NaAgO (I4/mmm) | hybrid DFT (HSE06) | computed E_g^dir: 2.65 eV
K2NiPdF6 (P4/mmm) | hybrid DFT (HSE06) | computed E_g^dir: 3.69 eV | density: 4.08 g/cm3
VBr5 (C2/m) | hybrid DFT (HSE06) | computed E_g^dir: 1.38 eV
Tl2ZnSiSe4 (I-42m) | HSEsol | computed E_g^dir: 0.90 eV | density: 6.77 g/cm3 | energy above the lowest-energy combination of other phases: 12 meV per atom